First-principles data

| crystal | method | specific interface energy γi [J/m^2] |
|---|---|---|
| diamond(111) with a TiN overlayer | r2SCAN | 3.59 |
| BAs(110) with a TaGe2 overlayer | r2SCAN | 1.47 |
| AlGaAs2(110) with an YAs overlayer | r2SCAN | 0.59 |
| AlGaN2(10-10) with a NbB2 overlayer | r2SCAN | 1.78 |
| GaN(10-10) with a Hf2Pd overlayer | r2SCAN | -0.54 |
| SiGe(110) with a Bi overlayer | r2SCAN | 0.61 |
| CdSe(000-1) with a Ru overlayer | r2SCAN | 1.48 |
| MgIn on 4H-SiC(000-1) | r2SCAN | 1.38 |
| 6H-SiC(0001) with a PdTe overlayer | r2SCAN | 0.97 |
| c-BN(110) with a TiNi overlayer | r2SCAN | 2.75 |
| ZnO(0001) with a VP overlayer | r2SCAN | -0.37 |
| Si(111) with a Sc3Si5 overlayer, with Al segregation | r2SCAN | 0.60 |
| Cd2SeTe(110) with a TiGe2 overlayer | r2SCAN | 0.89 |
| AlN(000-1) with a TiAl overlayer | r2SCAN | 1.67 |
| In2AsP(001) with a Rh overlayer | r2SCAN | -0.42 |
| Ag on 6H-SiC(000-1) | r2SCAN | 2.11 |
| Si(001) with a Pt2Si overlayer, with C segregation | r2SCAN | 0.83 |
| 6H-SiC(0001) with a PtSb overlayer | r2SCAN | 0.89 |
| AlP(110) with a NbC overlayer | r2SCAN | 1.06 |
| Ni on AlGaN2(10-10) | r2SCAN | 2.35 |
| AuZn on Si(110) | r2SCAN | 0.74 |
| 3C-SiC(001) with an YIn3 overlayer | r2SCAN | 1.74 |
| InAlAs2(001) with a Ta2Ni overlayer | r2SCAN | 0.68 |
| InAlAs2(110) with a Mo3Si overlayer | r2SCAN | 1.66 |